First-principles data

| formula | system | functional | remark | result |
|---|---|---|---|---|
| perovskite SrZrO3 | (111) film at -2% biaxial strain, space group P21/c, pseudocubic axes a ≤ b ≤ c, single domain at 0 K and fixed strain | LDA | not checked against measurements | mean static permittivity 29.5; static permittivity normal to the film 32.6; static permittivity along a 29.8; static permittivity along b 29.3; static permittivity along c 29.3 |
| clean W(110) | reaction Hf(MeCp)2Me(OMe) → Hf(MeCp)2(OMe)* + Me* (Hf(MeCp)2Me(OMe) = methoxo(methyl)bis(methylcyclopentadienyl)hafnium) at a full inhibitor layer of acetic acid (bound by AcOH → C2H3O2* + ½ H2; 7.4 per nm²), less one molecule per cell,, 1.48 nm² supercell, gas pressure 10 Pa | transition-state theory on optB88-vdW//r²SCAN+rVV10 | not checked against measurements; from a constrained structure, not a true saddle; the final products' energy is unknown; the inhibitors move aside, over an unknown barrier; with estimated vibrations | log10 of the net rate per site in s⁻¹, ignoring competing reactions (150 °C) -45.5; log10 of the net rate per site in s⁻¹, ignoring competing reactions (250 °C) -37.8; log10 of the net rate per site in s⁻¹, ignoring competing reactions (350 °C) -32.5 |
| self-localized holes in the peroxide configuration (q = +2) in an amorphous In-Zn-O network with 1 In to every 3 Zn | on atoms within a few Å of an O site at the top of the valence band, originally bonded to Zn at 1.90 Å, Zn at 1.92 Å, Zn at 2.01 Å, Zn at 2.06 Å, Fermi level at the conduction band minimum, against the perfect film | HISS | a learned potential made the glass; not checked against measurements, and a related check on crystals missed; one site in one model | formation energy (charge +2) 3.90 eV |
| Ti3AlC(001)/a-HfO2/Ti3AlC(001) stack | Ti atom (bonded to 2 C at 2.04 to 2.08 Å and 4 Al at 2.79 to 3.10 Å; 4.1 Å into the electrode from the electrode's outer plane) in a stack | PBEsol ΔSCF on r²SCAN geometries | atoms' shifts narrowly missed their lab check; one small model of the interface; the stack's own moments are left out | core-level Ti 2p3/2 binding energy (from the Fermi level, calibrated to one measured line) 454.65 eV; core-level Ti 2p binding-energy shift (relative to the mean line inside the electrode) 0.03 eV; initial-state part of the Ti 2p shift (relative to the mean line inside the electrode) 0.03 eV; final-state (screening) part of the Ti 2p shift (relative to the mean line inside the electrode) 0.00 eV |
| zinc-blende Ge0.5Si0.5 | vanadium replacing germanium | r2SCAN | - | distance from the V atom to its nearest neighbour, Si (charge -1) 2.41 Å; displacement of the V atom from the lattice site (charge -1) 0.11 Å |
| amorphous indium gallium zinc oxide with an atomic ratio of In:Ga:Zn = 1:3:2 | Zn atom (bonded to 4 O at 1.94 to 2.06 Å), defect-free quenched configuration #1 | r2SCAN | such values missed their lab check; a learned potential made the glass | quadrupole coupling C_Q of ⁶⁷Zn 18.9 MHz; field-gradient asymmetry η 0.44 |
| polar orthorhombic Hf0.5Zr0.5O2(001) thin film (space group Pca2_1) with silicon-terminated CoSi2(001) top and bottom electrodes shorted together | 8 cation layers thick, ordered alloy, fluorite-type CoSi2 strained to match the film, abrupt interfaces, single domain, polarization referenced to cubic fluorite | TASK on r²SCAN+rVV10 geometries | the same calculation in r2SCAN+rVV10 missed its lab check; the electrode is strained by up to 5.1%; includes any change in the interface's bonding | change in the electron barrier on polarization switching (pointing away from the electrode minus toward it) 0.06 eV |
| Si | Mn_{i}, charge 0, spin 3/2, about C3v symmetry, nucleus: Si with 4 Si at 2.35 to 2.36 Å, 5.94 Å from the atom with the most spin, mean of 3 alike | r²SCAN on HSE06 geometries | - | net spin on the atom (in its Voronoi cell) 0.000 electrons |
| reaction Rh(acac)(cod)(g) + 3/4 CH3OH(g) → Rh(s) + CH2CO(g) + 5 C2H4(g) + 7/4 CO(g) | acac: acetylacetonate, cod: 1,5-cyclooctadiene | r²SCAN+rVV10//rev-vdW-DF2 | this method missed its lab check, putting depositions too far uphill | electronic reaction energy 6.63 eV; reaction free energy with each gas at 1 bar (200 °C) 1.08 eV; reaction free energy with each gas at 1 bar (300 °C) 0.05 eV; reaction free energy with each gas at 1 bar (400 °C) -0.97 eV |
| aqueous cleavage of the Si-Si bond of Si(OSiH3)3-SiH3 (a cluster model of silicon under its native oxide) by water | microsolvated by 3 additional waters, in pure water, associative channel | ωB97M-V/SMD//B3LYP-D4 | this method missed its lab check; the change with temperature is unreliable | Gibbs energy barrier at 80 °C (largest rise from the reactants or any minimum reached first) 123.8 kJ/mol; log10 of the Eyring rate per bond in s⁻¹ (80 °C, in pure water) -5.4; Gibbs energy barrier at 160 °C (largest rise from the reactants or any minimum reached first) 137.6 kJ/mol; log10 of the Eyring rate per bond in s⁻¹ (160 °C, in pure water) -3.6 |
| orthorhombic (Pca2_1) Hf0.5Zr0.5O2(001) ferroelectric capacitor with Nb(110) electrodes at zero bias | 8 cation layers thick, ordered alloy, bcc Nb strained to match the film, abrupt interfaces, single domain, polarization referenced to cubic fluorite | RPBE on r²SCAN+rVV10 geometries | the same calculation in r2SCAN+rVV10 missed its lab check; includes any change in the interface's bonding | change in the electron barrier on polarization switching (pointing away from the electrode minus toward it) 0.19 eV |
| gaseous NHiPr | name: isopropylaminyl radical | ωB97M-V//ωB97X-D3(BJ) | not checked against measurements; spin-contaminated | vertical ionization energy 9.91 eV |
| gaseous Bi(NMe2)2 | name: bis(dimethylamido)bismuth | ωB97M-V//ωB97X-D3(BJ) | - | Bi 6p share of the extra electron's orbital in the relaxed anion 96 %; root-mean-square radius of the extra electron's orbital in the relaxed anion 2.0 Å |
| reaction Ti(CH3CH(CH3)O)4(g) + 5/2 [AlH(CH3)2]2(g) → TiAl(s) + 4 Al(CH3CH(CH3)O)(CH3)2(g) + 3/2 H2(g) + 2 CH4(g) | - | ωB97M-V with measured sublimation enthalpies and rev-vdW-DF2's formation energy of the solid | this method missed its lab check | reaction enthalpy at 298 K -0.55 eV |
| Mo(110), with half a layer of O in threefold hollows (2×1) | C atom (bonded to H, 2 C and Hf; one of 5 alike) of intact adsorbed HfCp(NMe2)3, coverage 0.89 per nm² | r²SCAN ΔSCF on r²SCAN+rVV10 geometries | not checked against measurements; at best metastable, as a reacted form is lower | initial-state part of the C 1s shift (relative to C bonded to H, 2 C and Hf in gaseous HfCp(NMe2)3, after adding the adsorbate-free surface's work function) 1.47 eV |
| amorphous HfO2 film surface with an areal OH density of 6.7/nm² | inhibitor layer of trimethoxy(phenyl)silane (bound by SiPh(OMe)3 + H* → SiC8H11O2* + CH4O), supercell area 1.19 nm², surface density 0.8 molecules per nm² | r²SCAN+rVV10 | one patch of a glass that a learned potential made; sensitive to the site | highest occupied level of the slab (relative to vacuum) -5.45 eV; lowest unoccupied level of the slab (relative to vacuum) -1.55 eV |
| amorphous SiO2 film surface with an areal OH density of 4.1/nm² | inhibitor layer of HCOOH (bound by HCOOH + OH* → CHO2* + H2O), supercell area 1.45 nm², surface density 0.7 molecules per nm² | r²SCAN+rVV10 | one patch of a glass that a learned potential made; the slab has a lower form | mean length of the O-Si bonds to the surface 1.67 Å; mean Bader charge of a molecule's largest adsorbed fragment -0.84 e; change in the cell's dipole moment from the uninhibited surface (positive if its positive end points outward) -0.11 e Å |
| H2 adsorbed on Ru(0001) precovered with 2.5 chd per nm² | 1.59 nm² cell, chd: 1,3-cyclohexadiene | rev-vdW-DF2 | this method missed its lab check on clean surfaces; an adsorbed state may be short-lived | adsorption energy (negative if bound) -0.27 eV |
| the reaction CH3C(O)2CHC(CH3)O* → CH3C(CH)O* + CH3C(O)O* on Co(0001) | - | RPBE//rev-vdW-DF2 | not checked against measurements | reaction energy (each species adsorbed separately) -1.14 eV |
| SiBrI3 adsorbed on Si-terminated NbSi2(10-12) | - | detailed balance with unit sticking on optB88-vdW//rev-vdW-DF2 | the same calculation in rev-vdW-DF2 missed its lab check on binding energies | log10 of the desorption rate constant in s⁻¹ (200 °C) 7.9; log10 of the desorption rate constant in s⁻¹ (300 °C) 9.4; log10 of the desorption rate constant in s⁻¹ (400 °C) 10.5 |
| gaseous Si(NiPr2) | name: (diisopropylamido)silicon | ωB97M-V//ωB97X-D3(BJ) | - | change in the cation's energy on relaxing from the neutral's geometry -0.37 eV |
| bare anatase-phase TiO2 (101) substrate | Cl atom (in Cl3Hf; bonded to Hf) of the adsorbed product of the step HfCl4 → HfCl3* + Cl*, adsorbed at a surface density of 0.86 × 10¹⁴ per cm² | PBEsol ΔSCF on r²SCAN+rVV10 geometries | its lab check passed, but had no case like this; the product may have lower forms | core-level Cl 2p3/2 binding energy (from the vacuum level of the adsorbate-free surface, calibrated to one measured line) 203.78 eV |
| isolated neutral O–Sn atom pair | pair energy minus the sum of the isolated-atom energies, lowest state found | scalar-relativistic Hartree-Fock | not checked against measurements | interaction energy (0.5 Å apart) 823.4 eV; interaction energy (0.6 Å apart) 462.1 eV; interaction energy (0.7 Å apart) 272.0 eV; interaction energy (0.8 Å apart) 166.7 eV; interaction energy (0.9 Å apart) 105.6 eV; interaction energy (1 Å apart) 68.24 eV |
| amorphous indium gallium zinc oxide with an atomic ratio of In:Ga:Zn = 2:1:2 | 28 In atoms, defect-free quenched configuration #1 | r2SCAN | such values missed their lab check, which had only other elements; a learned potential made the glass | mean size of the quadrupole coupling C_Q of ¹¹⁵In (over all) 208 MHz; mean size of the quadrupole coupling C_Q of ¹¹⁵In (over the 16 bonded to 5 O) 211 MHz; mean size of the quadrupole coupling C_Q of ¹¹⁵In (over the 9 bonded to 6 O) 202 MHz |